V2MnBr6 [C2/m]; HSE06 hybrid DFT (remark: not the ground state); theoretical bandgap 3.41 eV
tetragonal ordered BaPbHf0.5Zr1.5O6 [P-4m2]; SCAN; electron effective mass 0.38 m_0
tetragonal Pb3SnSeTe3 [P4mm]; HISS; theoretical largest spacing between adjacent energy levels near the Fermi level 0.388 eV; theoretical occupied-unoccupied gap 0.388 eV
tetragonal Ti2NbSn [P4/mmm], Vac_Sn⁰ center, 32-atom host supercell, chemical potentials taken from the elemental phases; DFT (PBEsol); E_f 4.10 eV
trigonal Hf2SnSe6 [P-31m], two-dimensional structure, thickness of 3 layers; HSE12; ionization energy 6.51 eV
CoPt3 [R-3m], (11-20) surface, 5.4 Å film; HSE06 hybrid DFT (remark: doubtful: it includes the strain energy of another functional's geometry); specific surface energy 2.17 J m-2
rhombohedral Ge2Si3C2 [R3m], As_Ge center (site 1 of 4), on 1 of 12 sublattice sites; r2SCAN meta-GGA; energy of substitution -0.17 eV
orthorhombic CaTiN2 [Pmmn]; DFT-LDA; theoretical bandgap 0.69 eV
tetragonal Co4Pt3 [I4/mmm], (100) face, 4.0 Å thin film; r2SCAN meta-GGA; magnetic moment per atom 1.39 μB per atom
monoclinic Nb10C7 [C2/m]; MACE-MPA-0 (machine-learned potential); mean atomic volume 13.0 Å^3/atom
orthorhombic TiTaW2 [Imm2], (010) face, 4.5 Å thin film; vdW-DF2; DOS near E_F (about ±0.2 eV) 1.419 states/eV per atom
trigonal ordered TaSnS3.5Se0.5 [P3m1], As_S center (site 1 of 7), on 1 of 28 sublattice sites; rVV10; energy of substitution 1.75 eV